First-principles data

According to HSE06 hybrid DFT, a H–vacancy defect pair (H_{i}–V_{Si}) in quartz (SiO2) (P3_221) (charge 0, spin 1/2, about C1 symmetry, nucleus: O with 1 O at 1.33 Å, part of the defect and with the most spin) has a principal component of A(¹⁷O) with the smallest absolute value of 77.0 MHz, an intermediate-magnitude principal value of the ¹⁷O hyperfine tensor of 78.1 MHz, a principal component of A(¹⁷O) with the largest absolute value of -289 MHz and an A_iso^core(¹⁷O) of 102 MHz.

At the HSE06 hybrid DFT level, a vacancy of Al in θ-Al2O3 (C2/m) (charge +2, spin 3/2, on the Al site with 4 O at a mean 1.77 Å, about C1 symmetry, nucleus: O with 1 O at 1.32 Å and 1 Al at 2.16 Å, 6.36 Å from the atom with the most spin) (remark: a lower, rearranged state exists; the state is in doubt; the ground state is unsure) shows a principal component of A(¹⁷O) with the smallest absolute value of 16.3 MHz, an intermediate-magnitude principal value of the ¹⁷O hyperfine tensor of 18.1 MHz, a principal component of A(¹⁷O) with the largest absolute value of -91.0 MHz and an A_iso^core(¹⁷O) of 30.5 MHz.

According to HSE06 hybrid DFT, a C atom occupying an O lattice site (CO) in monoclinic HfO2 (P2_1/c) (charge +1, spin 1/2, on the O site with 3 Hf at a mean 2.08 Å, about C1 symmetry, nucleus: O with 3 Hf at 2.05 to 2.13 Å, 2.72 Å from the atom with the most spin) has a principal component of A(¹⁷O) with the smallest absolute value of -3.99 MHz, an intermediate-magnitude principal value of the ¹⁷O hyperfine tensor of -4.33 MHz, a principal component of A(¹⁷O) with the largest absolute value of -16.4 MHz and an A_iso^core(¹⁷O) of 3.14 MHz.